DFT results

Crystal & System & Method & Remark & Result \\
\hline
electron-impact dissociative attachment of SnH3 gas forming SnH2 and H⁻ & - & PBE0-D3(BJ)//ωB97X-D3(BJ) & not checked against measurements & thermochemical threshold at 0 K 1.45 eV \\
perovskite SrTiO3 with 1 Ca for Ti and 1 O vacancy in 8 formula units & lowest arrangement found, stress-free, space group P1, pseudocubic axes a ≤ b ≤ c & r²SCAN+rVV10 & not checked against measurements; the cell is polar, so this may be a frozen ferroelectric's response; omits the quantum motion that keeps real SrTiO3 non-polar; includes local shifts around the defects & formal-charge ionic polarization 11.9 μC cm⁻² \\
decomposition of surface-bound CH2CHCH to surface-bound CH2CHC and hydrogen adatom on Ir(111) & - & harmonic transition-state theory on optB88-vdW//rev-vdW-DF2 & the same calculation in rev-vdW-DF2 missed its lab check on barriers & log10 of the forward rate constant in s⁻¹ at 200 °C 10.0; log10 of the forward rate constant in s⁻¹ at 300 °C 10.6; log10 of the forward rate constant in s⁻¹ at 400 °C 11.0; base-10 logarithm of the per-site reverse rate constant in s⁻¹ at 300 °C and unit coverages 8.3 \\
amorphous InGaZnO4 quenched at 3 K/ps & Zn atom (bonded to 4 O at 1.88 to 2.16 Å), pristine structure from quench run 7 & LAK on r²SCAN geometries & such values missed their lab check; a learned potential made the glass; the sign means little, as η is near 1 & ⁶⁷Zn NQCC (C_Q) 29.6 MHz \\
silicon (100)-(2×1) with a single hydrogen on each dimer atom & etch step (*Si)2(*SiH)SiF + HF(g) + H2O(g) → (*Si)(*SiH)SiF2 + *SiH + H2O(g) (HF breaking the Si-Si back bond, with H2O as the proton's relay), 1.18 nm^2 surface supercell & r²SCAN+rVV10 & this method missed its lab check on barriers; a higher saddle may lie on the way; the saddle covers only a later part of the step; the saddle covers only part of the step & transition-state energy relative to the adsorbed products 1.54 eV \\
Mo interstitial in a-Zr2Al2O7 & for q = 0, averaged over cells with only the lowest-energy site of each counted & r²SCAN & not checked against measurements; a learned potential made the glass & dissolution energy relative to bulk Mo 3.63 eV; E_sol vs. isolated Mo atom -1.99 eV \\
gas-phase dissociation SnCl2(NMe3) → SnCl2 + NMe3 & - & PBE0-D3(BJ)//ωB97X-D3(BJ) & not checked against measurements & bond dissociation energy (BDE) at 0 K 1.14 eV \\
ligand dissociation (Al(CH3CH(CH2)CH3)3Cl* → Al(CH3CH(CH2)CH3)2Cl* + CH3CH(CH2)CH3*) on the Al/Ir termination of IrAl(110) & - & harmonic transition-state theory on rev-vdW-DF2 & this method missed its lab check on barriers; a bond is so stretched that an adsorbate may be little more than its pieces; the path may not begin at the reactant's pose; DFT didn't follow the whole path & log10 of the forward rate constant in s⁻¹ at 200 °C 11.8; log10 of the forward rate constant in s⁻¹ at 300 °C 12.0; log10 of the forward rate constant in s⁻¹ at 400 °C 12.2 \\
second intermediate in the aqueous cleavage of the Si-O bond of SiF3-OB(OH)2 (a cluster model of borosilicate glass) by acid hydrolysis with H3O⁺ & 3 further explicit waters, etchant at 1 mol/L, associative path; at this point: adduct & B3LYP-D4/C-PCM & - & Si–O distance to the leaving group 1.696 angstrom \\
body-centered cubic tantalum & substitutional iridium atom (Ir_Ta) & RPBE & the same calculation in PBEsol missed its lab check & one third of the trace of the isotropic elastic dipole tensor, Tr(P)/3 (positive if the defect expands the lattice) -6.5 eV \\
elementary step SiHCl2* → SiHCl* + Cl* on Si-terminated MoSi2(10-11) (hexagonal phase) & - & optB88-vdW//rev-vdW-DF2 & the same calculation in rev-vdW-DF2 missed its lab check & forward activation barrier from the adsorbed reactant 0.05 eV \\
GaAs (F-43m) with Sn on 3.12% of the Ga sites (6.9×10²⁰ cm⁻³) & periodic array of neutral dopants, at the undoped r2SCAN lattice, no spin-orbit coupling & HSE06 on r²SCAN geometries & not checked against measurements & Fermi-surface band velocity as a fraction of the undoped band's, corrected for folding by the dopant superlattice 0.97; retained spectral weight (unfolded band, Fermi surface) 79 %; Sn character of the band at the Fermi surface 11 %; site-projected band weight at the Fermi surface (replaced atom, before doping) 1.9 % \\
zinc blende AlN with Zn on 16.7% of the cation sites and V on 8.33% of the cation sites & stress-free, one quasi-random Al36Zn8V4N48 cell & r²SCAN+rVV10 & not checked against measurements; a structure has almost no gap, so the k-mesh may be too coarse & ΔE relative to wurtzite 78.1 meV per formula unit \\
Si(OEt)4 adsorbed on fluorinated monoclinic ZrO2(-111), with 18.0 F per nm² & coverage 0.75 per nm², intact & r²SCAN+rVV10 & not checked against measurements; the surface is metastable, as it has a lower form; a bond of the surface opens & energy of adsorption, negative when adsorption is favorable -1.64 eV \\
a-InZnO (In:Zn = 1:2) & O atom (bonded to 2 In and 2 Zn; 3.62 Å from the defect) at an O vacancy (charge 0; the missing O was bonded to 1 In and 3 Zn; nearest metals In at 1.3 Å, Zn at 1.7 Å, Zn at 2.4 Å, Zn at 2.6 Å and Zn at 3.5 Å) & r²SCAN & such values missed their lab check; a learned potential made the glass & C_Q(¹⁷O) -2.22 MHz; quadrupolar asymmetry 0.16 \\
gas-phase reaction BF2Cl → BFCl + F & - & CCSD(T)//PBE0-D3(BJ) & not checked against measurements & reaction enthalpy for bond cleavage at 298 K 700.9 kJ mol⁻¹ \\